1. amorphous InGaZnO$_4$ surface with OH at an areal density of 6.9 nm⁻², surface O atom (bonded to Zn and Ga, and to B of the adsorbate; 0.5 Å below the adsorbate-free surface's top heavy atom) beside reacted B2H6 (split into B2H5 (on O) and H (on Ga)), coverage 0.86 per nm²: HSE06 ΔSCF on r²SCAN+rVV10 geometries (remark: its lab check passed, but had no case like this; one small patch, and a learned potential made the glass; the surface is metastable, as it has a lower form; other products may be lower) core-level O 1s binding energy (from the vacuum level of the adsorbate-free surface, calibrated to one measured line) 536.46 eV, core-level O 1s binding-energy shift (relative to the substrate's own line) 1.93 eV